Calculated properties

WFe2ScN (space group P4/mmm) by PET-OMat-S (machine-learned potential) → volume 12.8 Å³ per atom
CdHg$_{5}$Te$_{6}$ (space group #156) by BEEF-vdW → volume 38.2 Å³ per atom
HfSn$_{2}$S$_{2}$Se$_{4}$ (space group #156) by rVV10 → volume 25.6 Å³ per atom
NaGeSb (space group #186) by HSEsol+SOC → volume 27.2 Å³ per atom